Compound & Functional & Result \\
\hline
Ru (10$\bar{1}$2) GB with a vacancy at the compressed site (3× supercell) & LDA (VASP, on a learned potential's structure) & segregation energy per defect -1.44 eV; boundary energy 1.62 J/m² \\
carbon interstitial at site 3, 1-fold coordinated by Ge, in an amorphous Ti$_{0.50}$Ge$_{0.50}$ contact layer on germanium (sample 2) & PET-MAD (a learned potential, unrelaxed) & segregation energy from the bulk 0.979 eV \\
boron dopant replacing silicon at site 2 of atomic plane 5 (coordinated by 4 Si) at the interface between silicon and amorphous Ti$_{0.50}$Si$_{0.50}$, sample 5 & a tunnelling model on HSE06 + SOC & log10 of the contact resistivity in Ω cm² -9.27 \\
Ga for Si in plane 1 (site 1, with 2 Ge and 2 Si as neighbours) at a contact of amorphous Ti0.50(Si,Ge)0.50 on Si0.5Ge0.5, sample 11 & r2SCAN (VASP, relaxed, k points: 6) & segregation energy from the bulk -0.441 eV; shift of the electron barrier 0.493 eV; volume added by the dopant 2.53 Å³ \\
O$_{ads}$ on Ir(111) covered with one monolayer of Pt and then dosed with 1 L of O$_2$ at 400 K & kinetic Monte Carlo on PET-MAD (a learned potential) & oxygen coverage 0.28 ML \\
Ru(20$\bar{2}$3) GB with S_i at site 3 and S_Ru at the large-volume site & PET-MAD (a learned potential) & segregation energy per defect -0.991 eV; boundary energy 0.469 J/m²; excess volume 1.15 Å \\
(110) twist grain boundary (Σ3) of Cu containing an open-site vacancy and a compact-site vacancy & PET-MAD (a learned potential) & segregation energy per defect -0.685 eV; excess volume 0.433 Å \\
S substituting for Ge in the amorphous Ti$_{0.62}$(Si,Ge)0.38 contact film on Si$_{0.5}$Ge$_{0.5}$ (site 8, 9 Ti neighbors, sample 3) & r2SCAN (VASP, relaxed) & segregation energy from the bulk -2.96 eV; shift of the electron barrier -0.0207 eV; volume added by the dopant -2.95 Å³ \\
Σ9(114) grain boundary in W, second form, with B in hole 1 and B in hole 2 and B in hole 3 & PET-MAD (a learned potential) & segregation energy per defect -3.33 eV; boundary energy -0.93 J/m²; excess volume 0.559 Å \\
oxygen on a monolayer of Ir on Os(0001) & the mean of r2SCAN and BEEF-vdW & O adsorption energy at 1/4 ML -1.47 eV; O adsorption energy from 1/4 to 1/2 ML -1.21 eV; O adsorption energy from 1/2 to 1 ML -0.258 eV; change in work function at 1/4 ML 0.50 eV; upright O vibration at 1/4 ML 491 cm⁻¹; energy of swapping the top two layers under oxygen -0.044 eV/atom \\
the insertion of SiFCl into H3SiH2Si-Cl & MP2 (Psi4) & binding energy of the complex 17.91 kJ/mol; insertion barrier 36.92 kJ/mol; reaction energy -163.30 kJ/mol \\
boron replacing silicon at site 1 (surrounded by 1 Ge and 3 Si) in atomic layer 2 of sample 13 of an amorphous Ti$_{0.50}$(Si,Ge)0.50 contact on Si$_{0.5}$Ge$_{0.5}$ & HSE06 + SOC & segregation energy from the bulk -0.426 eV; shift of the electron barrier 0.164 eV \\
O/Pt(1 ML)/Ir/Ru(0001) (ε = +3.5%) & the mean of r2SCAN and BEEF-vdW & O adsorption energy at 1/4 ML -0.76 eV; O adsorption energy from 1/4 to 1/2 ML -0.4 eV; O adsorption energy from 1/2 to 1 ML 0.655 eV; upright O vibration at 1/4 ML 435 cm⁻¹; energy of swapping the top two layers under oxygen 0.013 eV/atom \\
Sb-doped a-Ti$_{0.50}$(Si,Ge)0.50/Si$_{0.5}$Ge$_{0.5}$ interface (sample 9, dopant on Si site 1 in layer 1, coordination 1 Ti + 2 Ge + 2 Si) & PET-MAD (a learned potential, unrelaxed) & segregation energy from the bulk 0.132 eV \\
As for Si in plane 5 (site 1, with 1 Ge and 3 Si as neighbours) at a contact of amorphous Ti0.50(Si,Ge)0.50 on Si0.5Ge0.5, sample 4 & a tunnelling model on HSE06 + SOC & log10 of the contact resistivity in Ω cm² -9.41 \\
oxygen on a monolayer of Ni on Cu(111) at +2.7% strain & PET-MAD (a learned potential) & O adsorption energy at 1/4 ML -4.05 eV; O adsorption energy from 1/4 to 1/2 ML -3.19 eV; O adsorption energy from 1/2 to 1 ML -1.59 eV; upright O vibration at 1/4 ML 476 cm⁻¹ \\
O$_2$ on 1 ML Rh/Pt(111) with 3/8 ML coadsorbed oxygen (distant from the pair) & HSE06 (VASP) & O2 dissociation barrier 0.00 eV; O2 dissociative adsorption energy -3.72 eV; work function before O2 arrives 6.32 eV \\
arsenic diffusion via Si⁰–Si²⁺–O at the +5.0% strained Si(001)/SiO$_2$ interface (model A, entry 32, d(Si–Si) = 2.36 Å, ∠Si–O–Si = 142°) & PET-MAD (a learned potential) & formation energy relative to the atom in crystalline Si 2.92 eV; energy change in the hop -0.603 eV \\
S migration along the Si⁰–Si²⁺–O path at the Si(001)/SiO$_2$ interface (model A, entry 12, Si–Si distance 2.33 Å, Si–O–Si angle 138°) & PET-MAD (a learned potential) & energy change in the hop 0.839 eV; migration barrier 1.54 eV \\
Σ11(113) grain boundary in Cu with substitutional B at the loose site & PET-MAD (a learned potential) & segregation energy per defect -0.838 eV; boundary energy -0.924 J/m²; excess volume 0.455 Å \\
O/Ag(111) (ε = -1%) & PET-MAD (a learned potential) & O adsorption energy at 1/4 ML -1.38 eV; O adsorption energy from 1/4 to 1/2 ML -0.121 eV; O adsorption energy from 1/2 to 1 ML 1.16 eV; upright O vibration at 1/4 ML 383 cm⁻¹ \\
P hopping along Si³⁺-Si³⁺-O at a Si(001)/SiO2 interface, model B (entry 2: Si-Si 2.26 Å, Si-O-Si 125°) & HSE06 (CP2K, on relaxed structures, arrangements: 3) & formation energy relative to the atom in crystalline Si 2.76 eV; energy change in the hop 0.845 eV \\
C diffusion along Si⁴⁺–O–Si⁴⁺ in a-SiO$_2$ (model C, site 42, ∠Si–O–Si = 155°) & PET-MAD (a learned potential, repeats: 2x2x1) & formation energy relative to the atom in crystalline Si 3.47 eV; migration barrier 1.18 eV \\
Sb for Si in the film (site 4, with 2 Ti and 3 Si as neighbours) at a contact of amorphous Ti0.33Si0.67 on Si, sample 4 & r2SCAN (VASP, relaxed, spin orbit: False) & segregation energy from the bulk -1.04 eV; shift of the electron barrier -0.09 eV; volume added by the dopant 4.90 Å³ \\